Computed values

With HSE06 on r²SCAN geometries, we obtain for an O atom (bonded to 3 In; 2.43 Å from the defect) at interstitial H (charge +1; as a hydroxyl; nearest metals Zn at 2.4 Å, In at 2.7 Å, In at 2.8 Å, In at 3.0 Å and In at 3.5 Å) in amorphous In-Zn oxide (In:Zn = 5:1) (remark: such values missed their lab check; a learned potential made the glass) a quadrupole coupling C_Q of ¹⁷O of 2.51 MHz.
Calculations on an O atom (bonded to 4 In; 3.20 Å from the defect) at interstitial H (charge -1; as H on metal; nearest metals In at 1.8 Å, Zn at 2.2 Å, In at 2.8 Å, In at 3.2 Å and In at 3.2 Å) in amorphous indium gallium zinc oxide with an atomic ratio of In:Ga:Zn = 10:1:1 with HSE06 on r²SCAN geometries (remark: such values missed their lab check; a learned potential made the glass; usually not the lowest form at this charge; includes a lasting rearrangement of the glass) yield a quadrupole coupling C_Q of ¹⁷O of 1.12 MHz.
Calculations on an O atom (bonded to 3 Ga; 2.84 Å from the defect) at interstitial H (charge -1; as a hydroxyl; nearest metals Ga at 2.4 Å, Ga at 2.5 Å, Ga at 2.7 Å, Ga at 2.9 Å and Ga at 3.2 Å) in amorphous Ga2O3 with HSE06 on r²SCAN geometries (remark: such values missed their lab check; a learned potential made the glass; metals trap two of the electrons; includes a lasting rearrangement of the glass) yield a quadrupole coupling C_Q of ¹⁷O of 6.81 MHz.
With LAK on r²SCAN geometries, we obtain for an O atom (bonded to 1 Ga and 2 Zn at 1.80 to 1.95 Å) in amorphous gallium zinc oxide with an atomic Ga:Zn ratio of 1:2 (defect-free, quenched sample 4) (remark: such values missed their lab check; a learned potential made the glass) a quadrupole coupling C_Q of ¹⁷O of 4.54 MHz.